Computed values

With r2SCAN meta-GGA, we obtain for a freestanding sheet of CdHgTe2 an electron affinity (EA) of 3.86 eV. Calculations on FeCo3Ni2(110) surface in C2/m (9.6-Å-thick slab) with HSE06 hybrid DFT (remark: doubtful: the run may have ended in a false, metastable or unconverged electronic or spin state) yield a density of states within about 0.2 eV of the Fermi energy of 0.229 states/eV per atom, a spin polarization ratio near the Fermi energy of 16.21 % and a largest local spin magnetic moment μ_spin of 3.342 Bohr magnetons. With PBEsol+DMFT, we obtain for a neutral Bi-on-Ti antisite in CuTi2Bi3 in P-4m2 (24 atoms per supercell) a highest long-lived on-site d-electron moment in the paramagnetic (PM) phase of 0.333 Bohr magnetons and a maximum equal-time d-shell moment of 1.698 Bohr magnetons. Calculations on Ge at the O position (site 3 of 5) in monoclinic Y2O3 (1 in every 27 substituted) with HSE06 hybrid DFT (remark: doubtful: the result may have an error that comes from the set-up or the analysis) yield a doped-site bond distance d_avg, averaged over the 4 nearest neighbours of 2.677 angstrom. Calculations on Li substituting for W in WP2 in Cmc21 (25% Li) with SCAN yield a density of states within about 0.4 eV of the Fermi energy of 0.231 states/eV per atom. Calculations on CsIBr2(11-20) surface in R-3m (12.8-Å-thick slab) with DFT (PBEsol) yield a theoretical minimum direct band gap of 1.987 eV. Calculations on a neutral Ga vacancy in Hf5Ga2Sb in Fmmm (32-atom cell) with HSE06 hybrid DFT yield a density of states within about 0.4 eV of the Fermi energy of 0.729 states/eV per atom. Calculations on Al at the Ga position in ScZn2Ga2 in I4/mmm (1 in every 10 substituted) with r2SCAN meta-GGA yield a density of states within about 0.4 eV of the Fermi energy of 0.239 states/eV per atom. With HSE06 hybrid DFT, we obtain for Si at the B position in Li3ScB2O6 in P21/c (1 in every 8 substituted) a unit-cell edge length a of 4.769 angstrom, a unit-cell edge length b of 5.998 angstrom, a c of 9.487 angstrom, a doped-site bond distance d_avg, averaged over the 3 nearest neighbours of 1.603 angstrom and a change in average atomic volume of 2.140 %. With HSE03, we obtain for PtNiSi in P4/nmm a density of states within about 0.4 eV of the Fermi energy of 0.110 states/eV per atom. Calculations on S substituting for Te (site 5 of 5) in HfTi4Te10 in P-3m1 (1 in 30) with optB88-vdW yield a density of states within about 0.4 eV of the Fermi energy of 0.506 states/eV per atom. With r2SCAN meta-GGA, we obtain for the (100) surface of Pd2PtSn2 in Cmc21 (4.3 Å film) a density of states within about 0.2 eV of the Fermi energy of 0.596 states/eV per atom.